Mg<sub>4</sub>Ti<sub>2</sub>O<sub>5</sub>N [P-3m1, trigonal] / r2SCAN / volume per atom 9.4 Å^3/atom